DFT results

According to r2SCAN molecular dynamics, the recoil ejection of ZnCl from the surface of wurtzite ZnO (10$\bar{1}$0) slab, initially bare and then modified by exchanging O for 2 Cl (4.5 per nm²) (9.182 eV recoil along the outward surface normal applied to ZnCl as a unit, bridging ligands included, 1 Zn-O, 2 Zn-Cl and 1 Cl-Zn surface bonds, Zn 1.23 Å beneath the topmost atom, 1.34 nm² supercell, T = 0 K, single MD trajectory, fragment taken as the kicked atoms with any ligands carried along, less any that detached) (remark: may be off, as the trajectory didn't conserve energy well) has a normal kinetic energy of the departing fragment at 13.92 fs of 8.31 eV, a normal kinetic energy of the departing fragment at 25.36 fs of 7.51 eV, a normal kinetic energy of the departing fragment at 39.53 fs of 6.69 eV, a normal kinetic energy of the departing fragment at 54.44 fs of 5.79 eV, a normal kinetic energy of the departing fragment at 70.87 fs of 4.72 eV and a normal kinetic energy of the departing fragment at 88.06 fs of 3.59 eV.
At the DD-PBE0 on HSE06 geometries level, a missing Y atom adjacent to a substitutional F impurity at the O site ($\mathrm{v_{Y}}$–$\mathrm{F_{O}}$) in C-type Y$_2$O$_3$ (charge -1, spin 1/2, on the Y site with 6 O at a mean 2.28 Å, about C1 symmetry, nucleus: O with 3 Y at 2.15 to 2.21 Å, 3.19 Å from the atom with the most spin) (remark: this charge is never the stable one) shows a ¹⁷O Fermi contact term of -3.08 MHz, an anisotropic ¹⁷O hyperfine coupling constant b (A∥ = a + 2b) of -3.59 MHz, a ¹⁷O quadrupole coupling constant of -1.38 MHz and a Voronoi spin population of the atom of 0.020 electrons.
According to rev-vdW-DF2 with HSE06 band edges, a substitutional Er impurity at the Mg site ($\mathrm{Er_{Mg}}$) in ordered Mg$_{0.25}$Zn$_{0.75}$Se [P$\bar{4}$3m, cubic] (ordered alloy, chemical potentials referenced to the elemental phases) (remark: the guest's 4f shell is frozen; not checked against measurements) has a defect formation energy at mid-gap of -0.53 eV and a defect charge state q (E$_F$ at midgap) of 1 e.
According to ωB97X-D3(BJ), the gas-phase ligand exchange Ni(Me-amd)2 + BH3 → NiH(Me-amd) + BH2N(C(CH3)(NCH3))(CH3) (Me-amd: N,N'-dimethylacetamidinate) (remark: spin-contaminated) has a singlet TS entropy with respect to the isolated reactants (step 2 of 2, 298 K, 1 bar) of -159.4 J/(mol K) and a zero-point part of the activation enthalpy with respect to the separated reactants in step 2 of the 2-step singlet mechanism of 14.4 kJ/mol.
At the r2SCAN with HSE06 band edges level, a substitutional Cl impurity at the Sb site ($\mathrm{Cl_{Sb}}$) in ordered AlSb$_{0.125}$As$_{0.875}$ [F$\bar{4}$3m, cubic] (chemically ordered alloy) (remark: a charge may not be stable; unreliable, as a larger cell changes the relaxation energy greatly) shows a lattice relaxation energy for hole capture by the +1 charge state of 0.34 eV and a mean phonon energy E$_{ph}$ for capture of a hole by the +1 charge state of 28 meV.
According to HSE06, a substitutional Zr impurity at the Si site adjacent to a substitutional C impurity at the Si site ($\mathrm{Zr_{Si}}$–$\mathrm{C_{Si}}$) in alpha-quartz SiO$_2$ [P3$_2$21, trigonal] (charge -1, spin 1/2, about C1 symmetry, nucleus: Zr with 5 O at 1.94 to 2.13 Å, part of the defect, 3.04 Å from the atom with the most spin) (remark: a lower, rearranged state exists) has a quadrupolar coupling constant of ⁹¹Zr of -53.7 MHz, a η of 0.31, a Voronoi spin population of the atom of 0.032 electrons, a l = 0 projected spin population in the atom's PAW sphere of 0.007 electrons, a p contribution to the site's PAW-sphere spin magnetisation of 0.001 electrons and a d-orbital spin population in the atom's PAW sphere of 0.027 electrons.
According to r2SCAN with HSE06 band edges + a polaron self-interaction correction, P in an interstitial position ($\mathrm{P_{i}}$) in luzonite Ga$_{0.75}$Al$_{0.25}$As (chemically ordered alloy) (remark: a lower state may be missing; may be too deep; a charge may not be stable) has a (1+/0) defect level above the top of the valence band of 0.76 eV, a (1+/0) defect level below the bottom of the conduction band of 0.91 eV, a (0/1-) defect level above the top of the valence band of 0.94 eV and a (0/1-) defect level below the bottom of the conduction band of 0.73 eV.
At the r2SCAN on HSE06 geometries level, Fe in an interstitial position ($\mathrm{Fe_{i}}$) in zinc-blende GaAs (charge +1, spin 3/2, about C3v symmetry, nucleus: Ga with 4 As at 2.45 to 2.47 Å, 4.74 Å from the atom with the most spin, mean of 3 alike) shows a Voronoi spin population of the atom of 0.004 electrons.
At the r2SCAN+rVV10 level, a single Ge adatom on Ni(100) (remark: not checked against measurements) shows an E$_{ads}$ (vs. isolated atom, negative = bound) of -5.383 eV.
At the ωB97M-V//r2SCAN+rVV10 level, the reaction Zn(PEt3)* + 2 Cl* → Zn vacancy + ZnCl2(PEt3)(g) at a top Zn atom (originally bonded to 4 Cl) on (100)-oriented δ-ZnCl$_2$ surface (surface unit cell of 1.82 nm²) (remark: not checked against measurements) shows a ΔE$_{des}$ of the etch product of 2.64 eV.
At the r2SCAN level, P at the Σ13 (320)[001] symmetric tilt grain boundary in fcc Cu (substituting for Cu 1.7 Å from the boundary plane, one solute atom per 0.69 nm²) (remark: this method missed its lab check) shows an E$_{seg}$ vs. substitutional solute in bulk Cu (E$_{seg}$ < 0: segregation favored) of -0.29 eV.
According to r2SCAN, O on As's site next to interstitial H in zinc-blende AlAs [F-43m] (charge +2, Cs symmetry, local vibrational mode: the 2nd highest of 7, a bend or wag of H across its bond to O) has a mode kinetic energy fraction on the defect H of 0.94, a mode kinetic energy fraction on the defect O of 0.05 and a vibration angle of the defect's H atom from a ⟨110⟩ direction of 0 degrees.